ordered In0.2Ga0.8N [Cm, #8] (P = 3 GPa) was studied in PBEsol, where its atomic volume equals 11.9 Å3/atom. Al3Cu10Ni [P3m1, #156] was studied in PET-OMat-S (machine-learned potential), where its atomic volume equals 12.5 Å3/atom. Ca5Ga2P4 [Cmce] (at 8 GPa) was studied in r2SCAN, where its atomic volume equals 23.1 Å3/atom. Cu6Ir [C2/m, #12] was studied in MACE-MPA-0 (machine-learned potential), where its atomic volume equals 12.4 Å3/atom.